Computed values

short-circuited RuAl(110)/wurtzite AlN(0001)/RuAl(110) capacitor, 8 cation planes thick, CsCl-type RuAl strained to fit the film, abrupt single-domain model, polarized from bottom to top, with one N moved from the film's outermost layer into the electrode at the top interface, one per 83 Å², neutral cell
functional: PBEsol with a finer k-mesh on r2SCAN+rVV10 geometries
remark: not checked against measurements; the electrode is strained by up to 6.2%; an electrode reconstructed
energy to move that N into the electrode: 2.40 eV